{"formula": "hydroxylated m-HfO2(-111) slab with 2.3 singly coordinated and 2.3 bridge-bonded OH groups per nm² of surface", "case": "surface O atom (bonded to 2 H and Hf; donating an H bond to Cl; 0.4 Å above the adsorbate-free surface's top heavy atom) beside intact adsorbed NbCl5, adsorbate coverage of 0.76 per nm²", "xc": "r²SCAN on r²SCAN+rVV10 geometries", "remark": "a bond of the surface opens", "Bader effective charge of oxygen in the ground state [e]": -1.34, "final-state partial charge on O from Bader analysis, including the charge of the core hole [e]": -0.87}
{"formula": "single oxygen vacancy near the interface between (100)-oriented orthorhombic Hf0.5Zr0.5O2 and the amorphous Al2O3 beneath it", "case": "1.3 Å from interface 1 in a-Al2O3, coordinated by 3 Al", "xc": "HSE", "remark": "one site in one model; a metastable level; this method missed its lab check; includes rebonding", "vertical +1→0 CTL above the VBM of o-Hf0.5Zr0.5O2 [eV]": 5.13, "Franck-Condon relaxation energy in charge state 0 after the vertical transition from +1 [eV]": 1.80, "vertical 0→+1 CTL above the VBM of o-Hf0.5Zr0.5O2 [eV]": 1.39, "Franck-Condon relaxation energy in charge state +1 after the vertical transition from 0 [eV]": 1.94, "ΔQ (+1/0) [amu^½ Å]": 6.6}
{"formula": "hydroxyl-covered monoclinic ZrO2(-111) with a bridging OH density of 4.5 × 10¹⁴ cm⁻²", "case": "O atom (in C9H17N2O3Zr; bonded to 2 O) of the adsorbed product of the step O-Zr(C5H5)(NMe2)2* + O3 → O-Zr(C5H5)(NMe2)(NMeCH2-OOOH)* (earlier: ZrCp(NMe2)3 binds at O-H and loses NMe2 as HNMe2), adsorbate coverage of 0.75 per nm²", "xc": "PBEsol ΔSCF on r²SCAN+rVV10 geometries", "remark": "its lab check passed, but had no case like this; the product may have lower forms; less sure, as electrons probably drifted into a level that the hole pulls down", "O 1s core ionization energy (relative to the vacuum level of the surface with no adsorbate, calibrated using one experimental peak) [eV]": 539.33, "O 1s chemical shift referenced to the substrate's own O 1s line [eV]": 4.50}
{"formula": "alpha-quartz silica", "case": "pair made of an Al atom occupying a Si lattice site and a Ga atom occupying a Si lattice site, charge -1, spin 1/2, about C1 symmetry, nucleus: Al with 4 O at 1.70 to 1.82 Å, part of the defect, 1.82 Å from the atom with the most spin", "xc": "DD-PBE0 on HSE06 geometries", "aluminum-27 nuclear quadrupole coupling eQV_zz/h [MHz]": 12.4, "net spin within the atom's Voronoi cell [electrons]": -0.005}
{"formula": "2×1-reconstructed (100) face of silicon with one hydrogen atom chemisorbed on every dimer atom", "case": "gain peak (mostly the N-C stretch of CH3 bonded to N) in the infrared difference spectrum (after less before, reacting groups only, field normal to the surface, 20 cm-1 line width) of the step Si-H* + Hf(NEtMe)4 → Si-NEtMe* + HfH(NEtMe)3, lateral cell size 1.2 nm²", "xc": "r²SCAN+rVV10", "remark": "not checked against measurements; the product may have lower forms", "ΔIIR gained per cell (equal-height single line) [km/mol]": 24}
{"formula": "amorphous-phase In2O3", "case": "O atom (neighbours In at 2.07 Å (which has 5 O), In at 2.19 Å (5 O), In at 2.24 Å (5 O), In at 2.46 Å (6 O); 2.88 Å from the defect) at an O vacancy holding one H (charge +1; as H on metal; the missing O was bonded to 4 In; nearest metals In at 2.2 Å, In at 2.3 Å, In at 2.3 Å, In at 2.6 Å and In at 3.9 Å)", "xc": "r²SCAN", "remark": "not checked against measurements; a learned potential made the glass; without the cell's charged background, about 0.2 eV higher per unit of positive charge; with the core hole its sign may differ", "O 1s XPS binding energy shift (initial-state approximation) referenced to the mean of all O sites in the defect-free film [eV]": 0.47, "O 1s binding energy shift in the initial-state approximation, relative to the same atom without the defect [eV]": 0.36}
{"formula": "substrate-free ZrO2 film 6 cation layers thick, cut parallel to the (101) plane of the tetragonal P42/nmc crystal", "case": "indexed on a 3.6 × 3.6 × 5.2 Å cell, with 2 H2O taken up on each face, doped with 1 Al for Zr and 1 interstitial H per 45 Å² cell, dopants in the second cation layer", "xc": "PBEsol on r²SCAN+rVV10 geometries", "remark": "not checked against measurements", "Al doping energy ΔE with uptake of corundum Al2O3 and H2O and release of m-ZrO2 [eV per Al]": 0.461}
{"formula": "Sc_ad on free-standing ML 2H-MoTe2", "xc": "HSE", "remark": "the defect holds the carrier little better than the perfect sheet does; the same atoms are lower as another defect; a charge is only barely stable; such values missed their lab check", "(0/-) defect level above the top of the valence band [eV]": 1.50, "(0/-) defect level below the bottom of the conduction band [eV]": 0.07, "ε(0/-1) − E_vac [eV]": -3.72}
{"formula": "polar orthorhombic (Pca21) Hf0.5Zr0.5O2 with La on 6.25% of the cation sites and Ta on 6.25% of the cation sites", "case": "(001)-oriented film at 0% epitaxial strain, biaxial, one Hf14Zr14La2Ta2O64 special quasirandom structure, uniform switching in which polar layers become spacers and vice versa", "xc": "r²SCAN+rVV10", "VTS per cation [Å³]": 34.14, "calculated Eg (at the transition state) [eV]": 4.34}
{"formula": "GaN in the flat-layer P6_3/mmc-type hexagonal structure (planarity imposed), 8.33% of cation sites occupied by Cr", "case": "zero stress, one Ga44Cr4N48 special quasirandom structure (SQS)", "xc": "r²SCAN+rVV10", "effective coordination number (ECN) of Ga": 3.7, "d_mean(Ga), bond length [angstrom]": 1.949, "effective coordination number (ECN) of Cr": 4.8, "d_mean(Cr), bond length [angstrom]": 2.027, "effective coordination number (ECN) of N": 3.7, "d_mean(N), bond length [angstrom]": 1.955}
{"formula": "Hf0.5Zr0.5O2 (polar orthorhombic Pca2₁) doped with Zn on 3.12% of the cation sublattice and charge-balanced by vacancies on 1.56% of O sites", "case": "in-plane cell vectors of the polar phase's (111) plane scaled by 0% biaxial strain, own orientation of lowest energy, one special quasi-random Zr16Hf15ZnO63 cell", "xc": "r²SCAN+rVV10", "effective coordination number (ECN) of O": 3.4, "d_mean(O), bond length [angstrom]": 2.134}
{"formula": "perovskite SrZrO3 with 1 Y for Zr and 1 interstitial H in 8 formula units", "case": "lowest arrangement found, stress-free, space group P1, pseudocubic axes a ≤ b ≤ c, single domain at 0 K and fixed strain", "xc": "GGA-PBEsol", "remark": "not checked against measurements; the cell is polar, so this may be a frozen ferroelectric's response", "dielectric constant along c between fields of ±1 MV/cm": 38.8, "P_ind (1 MV/cm, c axis, stiffer polarity) [μC cm⁻²]": 3.30, "energy-storage density W at E = 1 MV/cm (E ∥ c, stiffer polarity) [J/cm³]": 1.64, "dielectric polarization induced by a c-axis bias of 1 MV/cm of the softer polarity [μC cm⁻²]": 3.41, "energy storage density at 1 MV/cm in the softer direction along the c axis [J/cm³]": 1.71}
{"formula": "an O vacancy with added 2 F near the interface of amorphous Al2O3 on β-Ga2O3(-201)", "case": "1.1 Å into the β-Ga2O3 from interface 1", "xc": "HSE", "remark": "one site in one model; not checked against measurements", "binding energy of 2 F relative to free atoms (positive = bound), in charge state 0 before and after [eV]": 7.10, "binding energy (positive if bound) relative to 2 free F atoms (Fermi level at the CBM of β-Ga2O3) [eV]": 7.10}
{"formula": "vitreous La2O3", "case": "reaction La-O + NH3 → La-NH2 + H-O of one molecule with one La-O bond, at one 3.6 Å bond picked for a low transition state and for a low product, with the attacked La bonded to 6 O, and the leaving O to 4 La at angles of 75°, 89°, 133° and 148° to the bond, before the molecule comes", "xc": "r²SCAN+rVV10", "remark": "a learned potential made the glass", "Bader charge on the attacked La atom [e]": 2.09, "partial charge (Bader) on the leaving O [e]": -1.40}
{"formula": "trigonal lithium niobate", "case": "Er atom occupying a Nb lattice site", "xc": "r²SCAN", "Q_Bader(Er), q = 0 [e]": 2.22, "Q_Bader(Er), q = -2 [e]": 2.19}
{"formula": "gas-phase dissociative ionization e⁻ + SnH(NMe2) → SnH + NMe2⁺ (rearranged) + 2 e⁻", "xc": "ωB97M-V//ωB97X-D3(BJ)", "remark": "not checked against measurements", "thermodynamic energy threshold E_thr at 0 K [eV]": 8.40}
{"formula": "ordered Hf0.5Zr0.5O2", "sg": "Pc", "case": "pair made of a F atom occupying an O lattice site and a Sc atom occupying a Hf lattice site, polar orthorhombic phase, Hf and Zr in alternate (001) planes, charge +1, spin 1/2, on the O site with 2 Hf and 1 Zr at a mean 2.11 Å, about C1 symmetry, nucleus: Hf with 7 O at 2.02 to 2.26 Å, 3.18 Å from the atom with the most spin", "xc": "r²SCAN on HSE06 geometries", "remark": "a lower, rearranged state exists", "net spin within the atom's Voronoi cell [electrons]": -0.004}
{"formula": "Ge", "sg": "Fd-3m", "case": "ordered alloy with Si on 1 of 16 Ge sites, neutral Ge15Si cell of symmetry F-43m, in shear on (111) along [11-2], other stresses relaxed", "xc": "HSE06 on r²SCAN geometries", "remark": "not checked against measurements; a rough estimate, from a coarse k-mesh; earlier instabilities weren't tested", "estimated ideal shear strength (ISS) at the peak strain from r2SCAN [GPa]": 7.36}
{"formula": "dissociative electron attachment to gas-phase MoCl5(NiPr2) forming NiPr2⁻ and MoCl5", "xc": "B2GP-PLYP-D3(BJ)//ωB97X-D3(BJ)", "remark": "not checked against measurements", "thermodynamic energy threshold E_thr at 0 K [eV]": 0.44}
{"formula": "single N atom inserted into amorphous Al60Ti40", "case": "single-cell result, most stable binding site, local environment Ti 1.94, 1.98, 2.11, 2.12, 2.14 Å, without zero-point energy", "xc": "PBEsol on rescaled r²SCAN geometries", "remark": "not checked against measurements; a learned potential made the glass", "solution energy Es per dissolved atom at the energetically preferred site, from N2 gas [eV]": -3.07}
{"formula": "reaction Cu(CH3C(O)CHC(CH2)O)(acac)* → Cu(acac)* + CH3C(O)CHC(CH2)O* on Al/Cu-terminated η2-CuAl(001) (axes b < c < a)", "case": "acac: acetylacetonate", "xc": "harmonic transition-state theory on RPBE//rev-vdW-DF2", "base-10 logarithm of the forward reaction rate constant in s⁻¹ at 200 °C": 3.8, "base-10 logarithm of the forward reaction rate constant in s⁻¹ at 300 °C": 5.5, "base-10 logarithm of the forward reaction rate constant in s⁻¹ at 400 °C": 6.7, "log10 of the reverse rate coefficient in s⁻¹ per surface site at 300 °C, for unit coverages of the reacting species": -0.1}
{"formula": "acid-promoted In-O bond hydrolysis of In(OH)2(H2O)-OSi(OH)3 by H3O⁺ in aqueous solution (cluster model of In silicate)", "case": "with 3 extra water molecules treated explicitly, 1 mol L⁻¹ etchant, via hydrolysis", "xc": "ωB97M-V/C-PCM//B3LYP-D4", "remark": "this method missed its lab check; includes the metal's uptake of water; the metal may hold too few waters; forms with a further bridge, which can be much lower, were left out", "G_rel of the product complex (25 °C, reference: infinitely separated reactants) [kJ/mol]": -52.0}
{"formula": "gaseous TaH3", "case": "name: tantalum trihydride", "xc": "binary-encounter-Bethe (BEB) theory on G0W0 levels//ωB97X-D3(BJ)", "remark": "not checked against measurements", "maximum total electron ionization cross section σ_max [Å²]": 7.70, "electron energy at the peak of the ionisation cross section [eV]": 57}
{"formula": "gas-phase conversion of TiBr2Cl2 to TiBrCl3 via protonolysis by HCl with release of HBr", "xc": "ωB97X-D3(BJ)", "bond length r(Ti–Br) (reactant 1, reacting bond) [angstrom]": 2.30, "Mayer bond order of the first reactant's reacting titanium–bromine bond": 1.22, "Hirshfeld partial charge on the Ti atom of the first reactant [e]": 0.36, "r(H-Cl) for the reacting bond of reactant 2 [angstrom]": 1.28, "H–Cl Mayer bond order in the second reactant (reacting bond)": 0.99}